Q: What does r²SCAN give for Yb2Te2S2O13 in P-1?
A: The heat of formation is -2.0 eV/atom.

Task: estimate the r²SCAN result for Mg2Ag3Zn intermetallic in Cmmm, orthorhombic.
Answer: heat of formation -0.2 eV/atom

Q: What does r²SCAN give for manganese palladium arsenide (MnPd7As2) in I4/mmm, tetragonal?
A: The heat of formation is -0.4 eV/atom.

Task: estimate the r²SCAN result for NaAg2AsS4 in I-42m.
Answer: heat of formation -0.4 eV/atom

Q: What does r²SCAN give for Ag3Zn2 intermetallic in C2/c, monoclinic?
A: The heat of formation is 0.0 eV/atom.

Task: estimate the r²SCAN result for LaScIn intermetallic in P4/nmm, tetragonal.
Answer: heat of formation -0.4 eV/atom

Task: estimate the r²SCAN result for YAuP2 in P4/nmm.
Answer: heat of formation -0.8 eV/atom

Q: What does r²SCAN+U+rVV10 give for C14H30CoN2O16 in P-1, triclinic?
A: The heat of formation is -0.7 eV/atom.